Formula; Symmetry; Method; Fermi-level density of states g(E_F) in the presence of SOC [per eV per atom]; Cohesive energy including spin-orbit coupling [eV/atom]
FeNi5Pt6; Cmmm; r²SCAN; 0.87; 5.04
Ta4Ru5Al; P4/mmm; r²SCAN; 0.63; 6.93